Computed values

| formula | case | theory | remark | result |
|---|---|---|---|---|
| gallium zinc oxide (amorphous, 2 Ga per 1 Zn) | O atom (neighbours Ga at 1.88 Å (which has 4 O), Ga at 1.90 Å (4 O), Ga at 1.92 Å (5 O)), sample 6, generated by quenching, no defect introduced, smeared by 1 eV, energy axis anchored to the peak position measured for ZnO | r2SCAN with a full core hole | not checked against measurements; a learned potential made the glass | O K-edge absorption cross section at the 1st of 2 peaks 1.24 Mb; maximum cross-section σ_max of O K-edge absorption peak 2 of 2 0.72 Mb |
| low-density a-InGaZnO₄ (ρ = 4.75 g/cm³) | O atom (neighbours Ga at 1.93 Å (which has 5 O), Zn at 2.09 Å (4 O), Zn at 2.09 Å (4 O), In at 2.17 Å (6 O)), sample 7, generated by quenching, no defect introduced, smeared by 1 eV, energy axis anchored to the peak position measured for ZnO | r2SCAN with half a core hole | not checked against measurements; a learned potential made the glass | O K-edge absorption cross section at the 1st of 2 peaks 1.23 Mb; maximum cross-section σ_max of O K-edge absorption peak 2 of 2 0.85 Mb |
| indium zinc oxide (amorphous, 1 In per 5 Zn) | O atom (neighbours Zn at 1.97 Å (which has 4 O), Zn at 2.02 Å (4 O), Zn at 2.02 Å (4 O), In at 2.14 Å (5 O)), sample 4, generated by quenching, no defect introduced, smeared by 1 eV, energy axis anchored to the peak position measured for ZnO | r2SCAN with half a core hole | not checked against measurements; a learned potential made the glass | O K-edge absorption cross section at the 1st of 3 peaks 1.03 Mb; maximum cross-section σ_max of O K-edge absorption peak 2 of 3 0.85 Mb; O K-edge XANES peak cross-section (peak 3 of 3) 0.74 Mb |
| amorphous mixed oxide of indium, gallium and zinc in the atomic proportions 10:1:1 | O atom (neighbours Zn at 2.02 Å (which has 5 O), In at 2.12 Å (6 O), In at 2.12 Å (5 O), In at 2.33 Å (6 O)), sample 5, generated by quenching, no defect introduced, smeared by 1 eV, energy axis anchored to the peak position measured for ZnO | r2SCAN with half a core hole | not checked against measurements; a learned potential made the glass | O K-edge absorption cross section at the 1st of 2 peaks 0.75 Mb; maximum cross-section σ_max of O K-edge absorption peak 2 of 2 1.26 Mb |
| gallium zinc oxide (amorphous, 1 Ga per 1 Zn) | O atom (neighbours Ga at 1.81 Å (which has 4 O), Zn at 1.92 Å (4 O), Ga at 1.95 Å (5 O)), sample 4, generated by quenching, no defect introduced, smeared by 1 eV, energy axis anchored to the peak position measured for ZnO | r2SCAN with a full core hole | not checked against measurements; a learned potential made the glass | O K-edge absorption cross section at the 1st of 5 peaks 1.02 Mb; maximum cross-section σ_max of O K-edge absorption peak 2 of 5 0.91 Mb; O K-edge XANES peak cross-section (peak 3 of 5) 0.84 Mb; O K-edge absorption cross section at the 4th of 5 peaks 0.39 Mb; O K-edge absorption cross section at the 5th of 5 peaks 0.41 Mb |
| amorphous mixed oxide of indium, gallium and zinc in the atomic proportions 2:3:1 | O atom (neighbours Ga at 1.81 Å (which has 4 O), Ga at 1.87 Å (4 O), Zn at 1.92 Å (4 O); 2.65 Å from the defect) at an O vacancy (charge 0; the missing O was bonded to 1 In, 2 Ga and 1 Zn; nearest metals In at 1.6 Å, Ga at 1.7 Å, Ga at 2.3 Å, Zn at 2.8 Å and Ga at 3.4 Å), 1 eV line broadening, absolute energy scale set by the measured peak of ZnO | r2SCAN with a full core hole | not checked against measurements; a learned potential made the glass | O K-edge absorption cross section at the 1st of 3 peaks 1.00 Mb; maximum cross-section σ_max of O K-edge absorption peak 2 of 3 1.02 Mb; O K-edge XANES peak cross-section (peak 3 of 3) 0.43 Mb |
| amorphous In-Ga oxide (In:Ga = 1:1) | O atom (of a hydroxyl; neighbours Ga at 1.87 Å (which has 4 O), In at 2.16 Å (5 O); H at 0.996 Å; 1.0 Å from the defect) at interstitial H (charge +1; as a hydroxyl; nearest metals Ga at 2.3 Å, Ga at 2.5 Å, In at 2.7 Å, In at 2.8 Å and Ga at 3.3 Å), 1 eV broadening, energy scale calibrated to ZnO's measured peak | r2SCAN with half a core hole | not checked against measurements; a learned potential made the glass; includes a lasting rearrangement of the glass | O K-edge peak absorption cross section (single peak) 1.47 Mb |
| amorphous In-Ga oxide (In:Ga = 2:1) | O atom (neighbours Ga at 1.80 Å (which has 4 O), Ga at 1.85 Å (4 O), In at 2.24 Å (6 O); 1.92 Å from the defect) at an O vacancy (charge +2; the missing O was bonded to 3 Ga; nearest metals Ga at 2.2 Å, Ga at 2.5 Å, Ga at 2.6 Å, Ga at 2.8 Å and Ga at 3.1 Å), 1 eV broadening, energy scale calibrated to ZnO's measured peak | r2SCAN with a full core hole | not checked against measurements; a learned potential made the glass; the structure isn't a minimum in HSE06 | O K-edge absorption cross section at the 1st of 3 peaks 1.23 Mb; maximum cross-section σ_max of O K-edge absorption peak 2 of 3 0.72 Mb; O K-edge XANES peak cross-section (peak 3 of 3) 0.46 Mb |
| amorphous mixed oxide of indium, gallium and zinc in the atomic proportions 1:4:1 | O atom (neighbours Ga at 1.87 Å (which has 4 O), Ga at 2.04 Å (6 O), In at 2.08 Å (5 O)), sample 2, generated by quenching, no defect introduced, smeared by 1 eV, energy axis anchored to the peak position measured for ZnO | r2SCAN with a full core hole | not checked against measurements; a learned potential made the glass | O K-edge absorption cross section at the 1st of 3 peaks 1.17 Mb; maximum cross-section σ_max of O K-edge absorption peak 2 of 3 0.67 Mb; O K-edge XANES peak cross-section (peak 3 of 3) 0.44 Mb |
| indium zinc oxide (amorphous, 5 In per 1 Zn) | O atom (neighbours Zn at 2.08 Å (which has 4 O), In at 2.09 Å (5 O), In at 2.17 Å (5 O), In at 2.37 Å (6 O)), sample 1, generated by quenching, no defect introduced, smeared by 1 eV, energy axis anchored to the peak position measured for ZnO | r2SCAN with half a core hole | not checked against measurements; a learned potential made the glass | O K-edge absorption cross section at the 1st of 4 peaks 1.21 Mb; maximum cross-section σ_max of O K-edge absorption peak 2 of 4 1.03 Mb; O K-edge XANES peak cross-section (peak 3 of 4) 0.82 Mb; O K-edge absorption cross section at the 4th of 4 peaks 0.42 Mb |
| gallium zinc oxide (amorphous, 1 Ga per 2 Zn) | O atom (neighbours Ga at 1.87 Å (which has 4 O), Zn at 1.98 Å (4 O), Zn at 2.00 Å (4 O), Zn at 2.09 Å (4 O)), sample 2, generated by quenching, no defect introduced, smeared by 1 eV, energy axis anchored to the peak position measured for ZnO | r2SCAN with a full core hole | not checked against measurements; a learned potential made the glass | O K-edge absorption cross section at the 1st of 2 peaks 0.85 Mb; maximum cross-section σ_max of O K-edge absorption peak 2 of 2 1.40 Mb |
| gallium zinc oxide (amorphous, 5 Ga per 1 Zn) | O atom (neighbours Ga at 1.86 Å (which has 4 O), Ga at 1.90 Å (5 O), Ga at 1.99 Å (5 O)), sample 5, generated by quenching, no defect introduced, smeared by 1 eV, energy axis anchored to the peak position measured for ZnO | r2SCAN with a full core hole | not checked against measurements; a learned potential made the glass | O K-edge absorption cross section at the 1st of 5 peaks 1.26 Mb; maximum cross-section σ_max of O K-edge absorption peak 2 of 5 1.20 Mb; O K-edge XANES peak cross-section (peak 3 of 5) 0.55 Mb; O K-edge absorption cross section at the 4th of 5 peaks 0.51 Mb; O K-edge absorption cross section at the 5th of 5 peaks 0.35 Mb |
| amorphous mixed oxide of indium, gallium and zinc in the atomic proportions 3:2:1 | O atom (neighbours In at 2.23 Å (which has 5 O), In at 2.24 Å (6 O), In at 2.28 Å (6 O), In at 2.33 Å (5 O)), sample 1, generated by quenching, no defect introduced, smeared by 1 eV, energy axis anchored to the peak position measured for ZnO | r2SCAN with a full core hole | not checked against measurements; a learned potential made the glass | O K-edge absorption cross section at the 1st of 3 peaks 1.01 Mb; maximum cross-section σ_max of O K-edge absorption peak 2 of 3 1.01 Mb; O K-edge XANES peak cross-section (peak 3 of 3) 0.36 Mb |
| gallium zinc oxide (amorphous, 1 Ga per 5 Zn) | O atom (of a hydroxyl; neighbours Zn at 1.92 Å (which has 4 O), Zn at 2.08 Å (5 O), Zn at 2.09 Å (4 O); H at 1.003 Å; 1.0 Å from the defect) at interstitial H (charge +1; as a hydroxyl; nearest metals Zn at 2.5 Å, Zn at 2.6 Å, Zn at 2.6 Å, Zn at 2.7 Å and Zn at 2.7 Å), 1 eV line broadening, absolute energy scale set by the measured peak of ZnO | LAK with a full core hole on r2SCAN geometries | not checked against measurements; a learned potential made the glass; includes a lasting rearrangement of the glass | O K-edge absorption cross section at the 1st of 3 peaks 0.75 Mb; maximum cross-section σ_max of O K-edge absorption peak 2 of 3 1.44 Mb; O K-edge XANES peak cross-section (peak 3 of 3) 0.51 Mb |
| indium zinc oxide (amorphous, 1 In per 2 Zn) | O atom (neighbours Zn at 1.94 Å (which has 4 O), Zn at 1.95 Å (4 O), Zn at 1.96 Å (4 O), In at 2.12 Å (6 O)), sample 1, generated by quenching, no defect introduced, smeared by 1 eV, energy axis anchored to the peak position measured for ZnO | LAK with a full core hole on r2SCAN geometries | not checked against measurements; a learned potential made the glass | O K-edge absorption cross section at the 1st of 3 peaks 0.93 Mb; maximum cross-section σ_max of O K-edge absorption peak 2 of 3 0.85 Mb; O K-edge XANES peak cross-section (peak 3 of 3) 0.48 Mb |
| amorphous In-Ga-Zn oxide (In:Ga:Zn = 2:1:2) | O atom (neighbours Ga at 1.81 Å (which has 4 O), Zn at 2.00 Å (4 O), In at 2.11 Å (5 O)), defect-free, quenched sample 6, 1 eV broadening, energy scale calibrated to ZnO's measured peak | LAK with a full core hole on r2SCAN geometries | not checked against measurements; a learned potential made the glass | O K-edge absorption cross section at the 1st of 3 peaks 1.06 Mb; maximum cross-section σ_max of O K-edge absorption peak 2 of 3 1.13 Mb; O K-edge XANES peak cross-section (peak 3 of 3) 0.36 Mb |
| amorphous In-Ga-Zn oxide (In:Ga:Zn = 1:3:2) | O atom (neighbours Ga at 1.86 Å (which has 5 O), In at 2.03 Å (5 O), In at 2.20 Å (6 O)), defect-free, quenched sample 5, 1 eV broadening, energy scale calibrated to ZnO's measured peak | r2SCAN with half a core hole | not checked against measurements; a learned potential made the glass | O K-edge absorption cross section at the 1st of 4 peaks 0.91 Mb; maximum cross-section σ_max of O K-edge absorption peak 2 of 4 1.02 Mb; O K-edge XANES peak cross-section (peak 3 of 4) 0.72 Mb; O K-edge absorption cross section at the 4th of 4 peaks 0.58 Mb |
| indium zinc oxide (amorphous, 2 In per 1 Zn) | O atom (neighbours In at 2.05 Å (which has 5 O), In at 2.13 Å (4 O), In at 2.19 Å (5 O); 3.24 Å from the defect) at an O vacancy (charge 0; the missing O was bonded to 3 In and 1 Zn; nearest metals In at 2.0 Å, In at 2.1 Å, In at 2.5 Å, Zn at 2.8 Å and In at 3.0 Å), 1 eV line broadening, absolute energy scale set by the measured peak of ZnO | r2SCAN with half a core hole | not checked against measurements; a learned potential made the glass; it may ionize in a larger cell | O K-edge absorption cross section at the 1st of 2 peaks 0.62 Mb; maximum cross-section σ_max of O K-edge absorption peak 2 of 2 1.18 Mb |
| amorphous In-Ga-Zn oxide (In:Ga:Zn = 5:1:6) | O atom (neighbours Zn at 1.98 Å (which has 4 O), In at 2.03 Å (6 O), In at 2.06 Å (5 O)), defect-free, quenched sample 5, 1 eV broadening, energy scale calibrated to ZnO's measured peak | LAK with a full core hole on r2SCAN geometries | not checked against measurements; a learned potential made the glass | O K-edge absorption cross section at the 1st of 4 peaks 0.54 Mb; maximum cross-section σ_max of O K-edge absorption peak 2 of 4 1.05 Mb; O K-edge XANES peak cross-section (peak 3 of 4) 0.84 Mb; O K-edge absorption cross section at the 4th of 4 peaks 0.45 Mb |
| amorphous mixed oxide of indium, gallium and zinc in the atomic proportions 1:1:2 | O atom (neighbours Ga at 1.87 Å (which has 4 O), In at 2.09 Å (5 O), In at 2.21 Å (7 O), Zn at 2.44 Å (5 O)), sample 5, generated by quenching, no defect introduced, smeared by 1 eV, energy axis anchored to the peak position measured for ZnO | r2SCAN with a full core hole | not checked against measurements; a learned potential made the glass | O K-edge absorption cross section at the 1st of 2 peaks 0.61 Mb; maximum cross-section σ_max of O K-edge absorption peak 2 of 2 0.99 Mb |
| amorphous In-Ga-Zn oxide (In:Ga:Zn = 1:2:1) | O atom (of a hydroxyl; neighbours Ga at 1.89 Å (which has 5 O), Zn at 2.00 Å (4 O); H at 0.976 Å; 0.98 Å from the defect) at interstitial H (charge +1; as a hydroxyl; nearest metals Ga at 2.4 Å, Zn at 2.6 Å, Ga at 2.7 Å, Ga at 3.3 Å and In at 3.4 Å), 1 eV broadening, energy scale calibrated to ZnO's measured peak | r2SCAN with a full core hole | not checked against measurements; a learned potential made the glass | O K-edge peak absorption cross section (single peak) 1.75 Mb |
| amorphous In-Ga-Zn oxide (In:Ga:Zn = 2:1:1) | O atom (neighbours Ga at 1.89 Å (which has 5 O), In at 2.14 Å (6 O), In at 2.18 Å (6 O), In at 2.48 Å (6 O)), defect-free, quenched sample 8, 1 eV broadening, energy scale calibrated to ZnO's measured peak | r2SCAN with half a core hole | not checked against measurements; a learned potential made the glass | O K-edge absorption cross section at the 1st of 3 peaks 0.92 Mb; maximum cross-section σ_max of O K-edge absorption peak 2 of 3 1.01 Mb; O K-edge XANES peak cross-section (peak 3 of 3) 1.03 Mb |
| amorphous In2O3 | O atom (of a hydroxyl; neighbours In at 2.10 Å (which has 6 O), In at 2.27 Å (6 O), In at 2.48 Å (7 O); H at 0.973 Å; 0.97 Å from the defect) at interstitial H (charge +1; as a hydroxyl; nearest metals In at 2.4 Å, In at 2.4 Å, In at 2.5 Å, In at 2.7 Å and In at 3.5 Å), 1 eV broadening, energy scale calibrated to ZnO's measured peak | r2SCAN with a full core hole | not checked against measurements; a learned potential made the glass; the structure isn't a minimum in HSE06 | O K-edge absorption cross section at the 1st of 2 peaks 1.52 Mb; maximum cross-section σ_max of O K-edge absorption peak 2 of 2 0.91 Mb |
| amorphous mixed oxide of indium, gallium and zinc in the atomic proportions 1:3:6 | O atom (neighbours Ga at 1.89 Å (which has 4 O), Zn at 2.00 Å (4 O), In at 2.15 Å (5 O), Zn at 2.16 Å (3 O); 2.4 Å from the defect) at an O vacancy (charge 0; the missing O was bonded to 1 Ga and 3 Zn; nearest metals Zn at 1.5 Å, Ga at 2.2 Å, Zn at 2.4 Å, Zn at 2.6 Å and Ga at 3.1 Å), 1 eV line broadening, absolute energy scale set by the measured peak of ZnO | r2SCAN with a full core hole | not checked against measurements; a learned potential made the glass; it may ionize in a larger cell | O K-edge absorption cross section at the 1st of 2 peaks 1.10 Mb; maximum cross-section σ_max of O K-edge absorption peak 2 of 2 0.50 Mb |
| amorphous mixed oxide of indium, gallium and zinc in the atomic proportions 2:2:1 | O atom (neighbours Zn at 1.94 Å (which has 4 O), Zn at 1.97 Å (5 O), In at 2.04 Å (6 O)), sample 8, generated by quenching, no defect introduced, smeared by 1 eV, energy axis anchored to the peak position measured for ZnO | r2SCAN with a full core hole | not checked against measurements; a learned potential made the glass | O K-edge absorption cross section at the 1st of 6 peaks 0.82 Mb; maximum cross-section σ_max of O K-edge absorption peak 2 of 6 0.76 Mb; O K-edge XANES peak cross-section (peak 3 of 6) 0.63 Mb; O K-edge absorption cross section at the 4th of 6 peaks 0.64 Mb; O K-edge absorption cross section at the 5th of 6 peaks 0.49 Mb; O K-edge absorption cross section at the 6th of 6 peaks 0.43 Mb |
| indium zinc oxide (amorphous, 1 In per 1 Zn) | O atom (neighbours Zn at 1.98 Å (which has 4 O), Zn at 1.99 Å (4 O), Zn at 2.04 Å (4 O), In at 2.24 Å (5 O)), sample 7, generated by quenching, no defect introduced, smeared by 1 eV, energy axis anchored to the peak position measured for ZnO | LAK with a full core hole on r2SCAN geometries | not checked against measurements; a learned potential made the glass | O K-edge absorption cross section at the 1st of 3 peaks 1.14 Mb; maximum cross-section σ_max of O K-edge absorption peak 2 of 3 0.85 Mb; O K-edge XANES peak cross-section (peak 3 of 3) 0.38 Mb |
| indium gallium oxide (amorphous, 1 In per 2 Ga) | O atom (of a hydroxyl; neighbours Ga at 1.89 Å (which has 5 O), In at 2.22 Å (6 O); H at 0.995 Å; 0.99 Å from the defect) at interstitial H (charge +1; as a hydroxyl; nearest metals Ga at 2.4 Å, Ga at 2.5 Å, In at 2.6 Å, In at 2.9 Å and In at 3.1 Å), 1 eV line broadening, absolute energy scale set by the measured peak of ZnO | r2SCAN with half a core hole | not checked against measurements; a learned potential made the glass | O K-edge peak absorption cross section (single peak) 1.75 Mb |
| amorphous mixed oxide of indium, gallium and zinc in the atomic proportions 2:1:3 | mean spectrum of 8 random O atoms, sample 7, generated by quenching, no defect introduced, smeared by 1 eV, energy axis anchored to the peak position measured for ZnO | r2SCAN with half a core hole | not checked against measurements; a learned potential made the glass | O K-edge peak absorption cross section (single peak) 0.99 Mb |
| indium gallium oxide (amorphous, 1 In per 5 Ga) | O atom (neighbours Ga at 1.89 Å (which has 4 O), Ga at 1.92 Å (4 O), In at 2.25 Å (5 O), In at 2.53 Å (5 O); 2.51 Å from the defect) at an O vacancy (charge +2; the missing O was bonded to 1 In and 3 Ga; nearest metals In at 2.0 Å, Ga at 2.2 Å, Ga at 2.4 Å, Ga at 2.8 Å and Ga at 3.3 Å), 1 eV line broadening, absolute energy scale set by the measured peak of ZnO | r2SCAN with half a core hole | not checked against measurements; a learned potential made the glass; includes a lasting rearrangement of the glass | O K-edge absorption cross section at the 1st of 4 peaks 1.16 Mb; maximum cross-section σ_max of O K-edge absorption peak 2 of 4 0.95 Mb; O K-edge XANES peak cross-section (peak 3 of 4) 0.87 Mb; O K-edge absorption cross section at the 4th of 4 peaks 0.70 Mb |